DFT results

BiSbIBr5, sheet, +0.75% biaxial strain in its plane by DFT-LDA → ΔE vs. the undeformed cell 0.355 meV/atom, avg. in-plane σ_2D (tension > 0) 0.121 N/m
Mg14SiPb in Amm2 by GGA-PBE → formation energy from the elements 0.0 eV/atom